Computed values

Crystal & System & Functional & Remark & Flat-lying to heaped or upright conversion energy [eV] \\
\hline
a 2-atom Co cluster on α-cristobalite SiO2(101) with 4.9 NH2 per nm² & unreacted with the surface & DFT (PBEsol) & the same calculation in r2SCAN+rVV10 missed its lab check; may include a change of the surface itself; rests on an intact structure that is metastable against reacting with the surface; the surface is metastable, as it has a lower form & -0.57 \\